First-principles data

## Pca2_1 ZrO2 (001) slab in vacuum (6 cation layers), polarization along c, 1×2 surface cell, positive and negative polar surfaces bearing 2 OH⁻ and 2 H⁺ respectively, Sc-doped (2 on Zr sites, with 1 O vacancy, per 53 Å² cell), dopants in the surface cation layer on the negative side
LDA on r2SCAN+rVV10 geometries results
remark: not checked against measurements
Sc incorporation energy from bixbyite Sc2O3 with monoclinic ZrO2 formed: -0.256 eV per Sc

## (0001) surface of LaF3, ligand transfer F* + SiBr(CH3)3 → Br* + SiF(CH3)3, which hands Br to a top La atom (originally bonded to 9 F), 1.33 nm² supercell
rev-vdW-DF2//r2SCAN+rVV10 results
remark: r2SCAN+rVV10 missed its lab check on barriers
activation energy from the adsorbed state: 0.77 eV
apparent activation barrier relative to the separated reactants: 0.27 eV
backward barrier from the adsorbed product state: 0.40 eV

## gas-phase formation of W(OH)3F3 and HF from W(OH)2F4 and H2O by protonolysis
PBE0-D3(BJ)//ωB97X-D3(BJ) results
remark: the same calculation in ωB97M-V missed its lab check on activation energies
activation enthalpy ΔH‡ at 298 K for the singlet pathway from isolated reactants: 49.8 kJ/mol

## ZrB2 (P6/mmm), Re migration by the vacancy mechanism, on Zr's site, paired with a vacancy of Zr
RPBE on r2SCAN geometries results
remark: the same calculation in r2SCAN missed its lab check; may not be converged with the cell's size
extrinsic diffusion activation energy (fixed vacancy concentration): 4.86 eV

## reaction Co(CO)4* → Co(CO)3* + CO* on Si-terminated CoSi2(111) whose surface already holds 5.4 CH3 per nm², supercell area of 1.12 nm²
harmonic transition-state theory on rev-vdW-DF2 results
remark: this method missed its lab check on clean surfaces' barriers; the surface itself rearranges; only an estimate, as no saddle converged; may be too fast, as any rise to the separated fragments isn't counted
log10 of the rate constant of the forward reaction in s⁻¹ at 200 °C: 9.6
log10 of the rate constant of the forward reaction in s⁻¹ at 300 °C: 10.2
log10 of the rate constant of the forward reaction in s⁻¹ at 400 °C: 10.6

## hexagonal La2O3 (P-3m1), Ti on La's site, net spin 0 μB at charge -1 and 1 μB at charge -2
HSE06 results
remark: the spin is unsure; a lower electronic state was found; the host also self-traps holes; such energies were too low in their lab check
vertical emission energy for radiative capture of a hole by the defect in charge state -2: 3.79 eV

## aqueous cleavage of the Si-Si bond of SiH2-SiH2 in the ring SiH2(SiH2)5 (a cluster model of amorphous silicon) by HF, 3 extra explicit H2O, [etchant] = 1 M, associative pathway
B3LYP-D4/C-PCM results
remark: this method missed its lab check
Gibbs free energy rise ΔG (25 °C, between the two barrier-defining points of ωB97M-V): 120.1 kJ/mol

## Si3H8* + I* → SiH3SiH2SiH2* + HI* on TaSi2(10-12) (Si termination, precovered with 6.5 I per nm²), supercell area of 1.53 nm²
harmonic transition-state theory on optB88-vdW//rev-vdW-DF2 results
remark: the same calculation in rev-vdW-DF2 missed its lab check on clean surfaces' barriers; the surface itself rearranges; an adsorbed state may be short-lived; the barrier may be too high, as the path starts above the reactants' lowest state; the layer rearranges into a higher form than its reference, and a lower one may exist; the search may have missed a lower arrangement of the layer; a lower path, on which other bonds change too, may exist
log10(k_rev/s⁻¹) at 300 °C, per site at unit coverages: -0.2

## a 4-atom Bi cluster on Ru(0001), with a full layer of H in fcc hollows, lowest form found, unreacted with the surface
RPBE results
remark: the same calculation in r2SCAN+rVV10 missed its lab check
average binding energy per atom of the supported cluster, free-atom reference (positive = bound): 2.09 eV
E_2 + E_2 − E_N (adsorbed clusters, N the total number of atoms): -0.47 eV

## quartz-type GeO2, defect pair of an Y dopant on a Ge site and an Y dopant on a Ge site, charge -1, spin 1/2, about C1 symmetry, nucleus: O with 2 Ge at 1.73 to 1.80 Å, 2.53 Å from the atom with the most spin
PBEsol on HSE06 geometries results
remark: this charge is never the stable one
¹⁷O isotropic hyperfine coupling constant: 5.45 MHz
uniaxial hyperfine constant b of the oxygen-17 nucleus (A∥ = a + 2b): -13.1 MHz
e²qQ/h for ¹⁷O: -6.93 MHz
spin density integrated over the atom's Voronoi cell: 0.076 electrons

## amorphous indium-gallium oxide (3:1 In:Ga), O atom (bonded to 3 In at 2.07 to 2.19 Å), melt-quench model no. 8, without defects
LAK on r2SCAN geometries results
remark: such values missed their lab check; a learned potential made the glass
C_Q(¹⁷O): 4.42 MHz

## regular O atom near the interface of amorphous SiO2 on β-Ga2O3(-201), 1.4 Å into the amorphous SiO2 from interface 1, total charge +1, reaction: among the atoms of O-H, a step that breaks Ga-O and O-H and forms O-H
HSE06 + transition-state theory with a kT/h prefactor results
remark: one path at one site in one model; a more direct path may be much lower; not checked against measurements
base-10 logarithm of the zero-point-corrected forward rate in s⁻¹ at 125 °C: 6.6
base-10 logarithm of the zero-point-corrected forward rate in s⁻¹ at 400 °C: 9.4

## bare MgO(100), surface Mg atom (bonded to 5 O, and to I of the adsorbate; level with the adsorbate-free surface's top heavy atom; one of 2 alike) beside intact adsorbed SiH2I2, coverage 0.71 per nm²
PBEsol ΔSCF on r2SCAN+rVV10 geometries results
remark: its lab check passed, but had no case like this
XPS chemical shift of Mg 2p3/2 from the substrate component: 0.68 eV

## a bilayer of GaSe-type Ga2SeTe (Se-Ga-Ga-Te from the bottom) on ZrSe2 with its upper layer shifted 7/12 of the cell's long diagonal from AbC CaaC stacking, sites lettered from the bottom, anions in capitals, strained to a common lattice, AbC AbbA is at 1/3
r2SCAN+rVV10 results
remark: not checked against measurements
energy relative to AbC AbbA stacking: 22.27 meV per unit cell
interlayer distance between facing atomic planes: 3.299 Å
Δφ (electrostatic potential in vacuum, above minus below): 369.6 mV

## aqueous cleavage of the Si-C bond of SiF3-CH2F (a cluster model of a low-k film, as made or after a plasma) by HF, 3 extra explicit H2O, [etchant] = 1 M, associative pathway
B3LYP-D4/C-PCM results
remark: this method missed its lab check
Gibbs free energy rise ΔG (25 °C, between the two barrier-defining points of ωB97M-V): 145.5 kJ/mol

## amorphous In-Ga-Zn oxide (In:Ga:Zn = 2:3:1), Ga atom (bonded to 5 O; 3.91 Å from the defect) at interstitial H (charge -1; as H on metal; nearest metals Zn at 1.6 Å, Ga at 1.7 Å, Ga at 3.2 Å, Ga at 3.5 Å and Zn at 3.6 Å)
HSE06 on r2SCAN geometries results
remark: such values missed their lab check; a learned potential made the glass; usually not the lowest form at this charge; the sign means little, as η is near 1
NQCC C_Q for Ga-71: -17.8 MHz